* carbon substituting for oxygen together with added fluorine near the amorphous SiO2/amorphous InGaZnO4 interface, a-InGaZnO4 side of interface 1, d = 4.0 Å: HSE06 (remark: one site in one model; includes a wider rearrangement of the stack; an unsure charge correction; not checked against measurements) binding energy (positive if bound) relative to interstitial F 5.1 Å into the amorphous InGaZnO4, Fermi level at the VBM of amorphous InGaZnO4 1.12 eV, fluorine binding energy with respect to interstitial F 5.1 Å into amorphous InGaZnO4 (positive = bound), Fermi level in the middle of the amorphous InGaZnO4 band gap 1.12 eV, energy to release F to an interstitial site 5.1 Å into amorphous InGaZnO4, Fermi level at the CBM of amorphous InGaZnO4 1.09 eV